formula; space group; functional; electronic density of states near the Fermi level (within about 0.4 eV) [states/eV per atom]
barium indium gallium germanide (BaInGa2Ge); C2; SG4; 0.381
Sc3Ru2Pt; P-3m1; DFT (LDA); 0.434